Calculated properties

HISS run on interstitial O in amorphous Ga-Zn-O with an Ga/Zn atomic ratio of 2/1, site hosting a peroxide (O₂²⁻) unit at defect charge 0, one O lying 2.04 and 2.21 Å from two Ga atoms, the other 1.94 Å from Zn and 2.03 Å from Ga (remark: a learned potential made the glass; not checked against measurements, and a related check on crystals missed; a single hole may be bound too weakly; one site in one model) finished: U_eff = -0.53 eV
ωB97M-V/SMD//B3LYP-D4 with 12 explicit outer waters run on [Ge(OH)2(H2O)] in aqueous solution, S = 0 state in trigonal-pyramidal geometry finished: mean sum of IAO partial charges on the outer water molecules = 0.00 e
PBEsol ΔSCF on r2SCAN+rVV10 geometries run on α-cristobalite SiO2(101) with 4.9 single silanols per nm², C atom (in C10H29N4Ta; bonded to 3 H and C; one of 3 alike) of reacted Ta(NtBu)(NMe2)3 (turned into C10H29N4Ta (with H2 from the slab, on O)), coverage 0.61 per nm² (remark: not checked against measurements; other products may be lower) finished: core-level C 1s binding-energy shift (relative to C bonded to 3 H and C in gaseous Ta(NtBu)(NMe2)3) = 0.60 eV
HSE06-D3(BJ)//r2SCAN+rVV10 run on ZnF2(110) surface, reaction Zn(hfac)* + F* + Hhfac(g) → Zn(hfac)2* + HF(g) at a top Zn atom (originally bonded to 5 F), cell area 1.65 nm² (remark: not checked against measurements; a state may be metastable) finished: reaction energy of the ligand's uptake = 0.78 eV
a collision-limit estimate on ωB97M(2)//PBE0-D3(BJ) run on gas-phase reaction TeEt2 → TeEt + Et (remark: not checked against measurements) finished: log10 of an upper bound on the high-pressure rate constant in s⁻¹ at 200 °C = -4.6, log10 of an upper bound on the high-pressure rate constant in s⁻¹ at 300 °C = -0.3, log10 of an upper bound on the high-pressure rate constant in s⁻¹ at 400 °C = 2.7
rev-vdW-DF2//r2SCAN+rVV10 run on crystalline CuCl2 in C2/m, etch reaction CuCl2(s) + TMEDA(g) → CuCl2(TMEDA)(g) (TMEDA = tetramethylethylenediamine) (remark: only r2SCAN+rVV10 has a lab check's verdict) finished: overall energy of reaction per atom etched = -0.09 eV
DFT (r2SCAN) run on germanium in Fd-3m, B dopant at an Ge lattice site, 1/2⟨110⟩{001} Lomer edge dislocation,, Burgers vector 1/2⟨110⟩, line along ⟨110⟩, glide plane (001), core structure: 5/7 ring, one defect per 16.1 Å of line (remark: this method missed its lab check in Si; the clean dislocation would itself be charged; the crystal between the cell's cores is strongly sheared) finished: dislocation binding energy of the defect with charge -1, positive if attractive = 0.74 eV
r2SCAN+rVV10 run on one Au atom on free-standing pristine monolayer 1H-WSe2, at 2% biaxial tension, where it lands (remark: this method missed its lab check) finished: perpendicular distance from the mid-plane of the sheet = 3.72 Å
r2SCAN+rVV10 run on hydroxylated monoclinic HfO2(-111) with 2.3 terminal and 2.3 bridging OH per nm², after adsorption of 0.8 HF per nm², cell area 1.31 nm² finished: avg. Bader partial charge prior to modification, surface Hf binding 1 added F = 2.72 e, mean atoms-in-molecules (AIM) Bader charge after the modification for surface Hf having 1 added F in its coordination shell = 2.78 e, avg. Hf-O back bond length, surface before modification, intact bonds, surface Hf with 1 added F = 2.113 Å, d_bb(Hf–O), mean over intact back bonds, after modification, surface Hf bonded to 1 added F = 2.180 Å
HSE06 on r2SCAN geometries run on glassy InGaZnO4, Zn atom (bonded to 4 O at 1.89 to 1.95 Å), defect-free quenched configuration #1 (remark: such values missed their lab check; a learned potential made the glass) finished: ⁶⁷Zn quadrupolar coupling constant C_Q = -12.2 MHz
ωB97M-V//r2SCAN+rVV10 run on amorphous Al2O3 with 7.2 OH per nm², reaction [C5H7O2]* + Ru(tmm)(CO)3 → [C5H7O2]Ru(tmm)(CO)2* + CO (Ru(tmm)(CO)3 = tricarbonyl(trimethylenemethane)ruthenium) at a full inhibitor layer of acetylacetone (enol) (bound by Hacac + OH* → C5H7O2* + H2O; 3.6 per nm²), less one molecule per cell,, 1.11 nm² cell (remark: not checked against measurements; one patch of a glass that a learned potential made; the slab has a lower form) finished: adsorbed-product state energy with respect to the isolated reactants = 0.67 eV, ΔE_rxn (separated reactants → separated products) = 0.79 eV
binary-encounter-Bethe (BEB) theory on Hartree-Fock orbitals with an ωB97M-V threshold run on gaseous IrCp(CO)(NCMe), name: (acetonitrile)(carbonyl)(cyclopentadienyl)iridium (remark: not checked against measurements; Hartree-Fock's electronic state may differ from DFT's) finished: total cross section for ionization by electron impact at 50 eV = 25.0 Å², total cross section for ionization by electron impact at 70 eV = 26.5 Å², total cross section for ionization by electron impact at 100 eV = 25.9 Å², total cross section for ionization by electron impact at 200 eV = 20.8 Å², total cross section for ionization by electron impact at 500 eV = 12.4 Å², total cross section for ionization by electron impact at 1000 eV = 7.55 Å²
ωB97X-D3(BJ) run on gaseous TiF3Cl, name: chlorotrifluorotitanium finished: E_ZPE = 0.237 eV, smallest harmonic wavenumber = 159 cm^-1, maximum harmonic wavenumber ν̃_max = 809 cm^-1
hybrid DFT (HSE06) run on CuAu-type In0.5Ga0.5As, ruthenium substituting for gallium (Ru_{Ga}), atomically ordered alloy, global-minimum geometry for each charge state q (remark: a charge isn't stable at this strain; not checked against measurements) finished: change in defect formation energy at +1.5% volumetric strain under hydrostatic deformation, charge state 0 = 29 meV, formation enthalpy change of the defect in charge state 0 with +2% equibiaxial strain in the (001) plane = -20 meV
transition-state theory on rev-vdW-DF2//r2SCAN+rVV10 run on bare Mo(110), reaction MoO2Cl2 → MoO2Cl* + Cl* at a full inhibitor layer of trichloro(propyl)silane (bound by Si(nPr)Cl3 → SiC3H7* + 3 Cl*; 2.0 per nm²), 1.54 nm² cell, gas at 10 Pa (remark: not checked against measurements; from a constrained structure, not a true saddle; the inhibitors move aside, over an unknown barrier; the top may be a constrained point on the way into the layer; with estimated vibrations) finished: lg(k/s⁻¹) for the reaction starting from the adsorbed state, 400 °C = 11.8
PBEsol on HSE06 geometries run on wurtzite gallium nitride in P6_3mc, complex formed by tin substituting for gallium and a gallium vacancy (Sn_{Ga}–V_{Ga}), charge -1, spin 1/2, about C1 symmetry, nucleus: Ga with 4 N at 1.92 to 1.96 Å, 1.92 Å from the atom with the most spin, the higher in isotropic coupling's size of 2 such (remark: the isotropic part lacks core polarization) finished: ⁶⁹Ga isotropic hyperfine coupling = -80.6 MHz, dipolar hyperfine coupling T(⁶⁹Ga) (A∥ = A_iso + 2T) = 1.18 MHz
r2SCAN-D4/SMD//B3LYP-D4 with 12 explicit outer waters run on aqueous-phase deprotonation step [TaO(C2H4NO2)(OH)2(H2O)] → [TaO(C2H4NO2)(OH)3]⁻ + H⁺, ligand, in any protonation state: glycinate (remark: the same calculation in ωB97M-V/SMD missed its lab check; the method's mean absolute error on like measurements is 2.6 log units) finished: pK_a at 25 °C = 5.2
ωB97M-V//ωB97X-D3(BJ) run on gas-phase ligand exchange between SnCl4 and SiH2I2 to form SnCl3I and SiH2ClI (remark: not checked against measurements) finished: activation enthalpy at 298 K relative to the separated reactants on the singlet surface = 100.8 kJ/mol
transition-state theory on r2SCAN+rVV10 (no better than guessing on published processes) run on disordered RuO2 layer on Ru(0001), with 3.8 OH per nm² (a model of ruthenium's native oxide) versus amorphous SiO2 with 4.1 OH per nm², initial uptake of tricarbonyl(trimethylenemethane)ruthenium after the inhibitor (dimethylamino)trimethylsilane (100 Pa; a full layer wherever it stays), 10 Pa precursor partial pressure (remark: this method missed its lab check on sticking probabilities; first steps on ideal surfaces, not a film's selectivity; one patch of a glass that a learned potential made; the limits are for a further step that takes 1 s or no time; the reference surface relaxed to a lower form; the slab has a lower form; this approach missed its lab check on selectivity; uptake on SiO2 is rough; uptake on oxidised Ru is rough) finished: lower-bound estimate of the decadic logarithm of the uptake-rate ratio of oxidised Ru to SiO2 at 150 °C = 9.6, lower-bound estimate of the decadic logarithm of the uptake-rate ratio of oxidised Ru to SiO2 at 250 °C = 7.8, upper limit of log10 of the uptake rate on oxidised Ru over that on SiO2 at 150 °C = 13.2, upper limit of log10 of the uptake rate on oxidised Ru over that on SiO2 at 250 °C = 12.7
PBEsol + Boltzmann transport run on molybdenum phosphide in P-6m2 (remark: the same calculation in r2SCAN missed its lab check) finished: electron mean free path λ along a at 295 K, from the ρλ product and the phonon-limited resistivity = 11.1 nm, EMFP at 295 K, ∥ c (ρλ product / phonon-limited resistivity) = 10.9 nm, current-weighted electron MFP along a at 295 K = 11.4 nm, λ_e along c (current-weighted, T = 295 K) = 11.7 nm
scalar-relativistic LDA run on an isolated pair of neutral S and Kr atoms, lowest electronic state found, relative to the separate atoms (remark: not checked against measurements) finished: pair interaction energy at an interatomic distance of 3 Å = -0.124 eV, pair interaction energy at an interatomic distance of 3.25 Å = -0.116 eV
harmonic transition-state theory on rev-vdW-DF2 run on the reaction RuI2* → RuI* + I* on Ru(0001) (remark: this method missed its lab check on barriers) finished: lg(k_fwd/s⁻¹) at 200 °C = 11.7, lg(k_fwd/s⁻¹) at 300 °C = 11.8, lg(k_fwd/s⁻¹) at 400 °C = 11.9
ωB97M-V//ωB97X-D3(BJ) run on the gas-phase dissociation SiHFCl⁻ → SiHCl + F⁻ (remark: not checked against measurements) finished: D(0 K) = 3.80 eV
RPBE//r2SCAN+rVV10 run on 4H-SiC(0001) with single-bilayer steps and hydrogen passivation everywhere but the reaction site, reaction SiH2Cl2(g) → SiHCl2* + H* (dissociative adsorption) at two neighbouring atoms of a step's edge (bare C and bare C), surface supercell of 2.62 nm² (remark: r2SCAN+rVV10 missed its lab check on barriers; a spin crossing wasn't calculated) finished: ΔE‡ (from the adsorbed state) = 0.38 eV, transition-state energy relative to the separated reactants = 0.56 eV, energy barrier of the reverse step = 3.22 eV, max(E_j − E_i) over all states i and later states j of the reaction path = 0.56 eV
ωB97M-V//PBE0-D3(BJ) run on gas-phase reaction NbF5(PH3) → NbF5 + PH3 (remark: not checked against measurements) finished: ΔH_diss(298 K) of the bond = 46.3 kJ/mol, G(products) − G(reactants) at 298 K and 1 bar = 4 kJ/mol, G(products) − G(reactants) at 500 K and 1 bar = -25 kJ/mol, G(products) − G(reactants) at 700 K and 1 bar = -54 kJ/mol
PBE0-D3(BJ)//ωB97X-D3(BJ) run on electron-impact dissociative attachment of CHCl3 gas forming CCl3 and H⁻ (remark: not checked against measurements) finished: reaction threshold energy from thermochemistry at 0 K = 3.15 eV
ωB97M-V/C-PCM//B3LYP-D4 run on aqueous cleavage of the Si-O bond of SiF2-O in the ring SiF2O(SiH2O) (a cluster model of strained SiO2) by water, microsolvated by 3 additional waters, in pure water, associative channel (remark: this method missed its lab check; in ωB97M-V/SMD it lies below a neighboring minimum, so is no barrier from that side) finished: ΔG‡(TS2, H transfer) measured from the separated reactants at 25 °C = -28.4 kJ/mol, relative Gibbs energy of TS3 (Si-O scission and H transfer, 25 °C, separated reactants = 0) = -36.2 kJ/mol
PW6B95-D3(BJ)//ωB97X-D3(BJ) run on the gas-phase addition RuOF4 + CH3OH → Ru(CH3O)(OH)F4 (remark: not checked against measurements; spin-contaminated) finished: enthalpy change from reactants to products at 298 K = -24.5 kJ/mol
B3LYP-D4/C-PCM run on first transition state in the aqueous oxidation of the Ga-As bond of Ga(OH)2(H2O)-AsH2 (a cluster model of GaAs) by H2O2, 1 further explicit water, etchant at 1 mol/L, multistep oxidation; at this point: As-O forms, O-O breaks and 2 H transfers finished: Ga–As distance to the leaving group = 2.429 Å, imaginary frequency magnitude = 558 cm^-1
DFT (r2SCAN) run on Si on Al's site in a stack of amorphous Al2O3 between Ru(0001) electrodes, at interface 1, 2.4 Å away from the last atomic plane of the electrode, bonded to 3×O and 2×Ru, 10.5×10¹³ cm⁻² (remark: one site in one model; not checked against measurements) finished: formation energy at the electrode's Fermi level (against Si and fcc Al) = 1.11 eV
DFT (r2SCAN) run on nickel monosilicide in Pnma, yttrium substituting for nickel (Y_{Ni}) (remark: not checked against measurements) finished: solution energy of Y relative to bulk Y and bulk Ni = 3.46 eV
B3LYP-D4/C-PCM run on first transition state in the aqueous cleavage of the Si-O bond of Si(OH)F2-OSiH3 (a cluster model of SiO2) by water (helped by H2PO4⁻), 3 further explicit waters, etchant at 1 mol/L, associative path; at this point: Si-O forms finished: Si–O distance to the leaving group = 1.621 Å, imaginary frequency magnitude = 164 cm^-1, r(Si–O, forming) = 2.244 Å, ∠(forming bond, bond to LG) = 83 °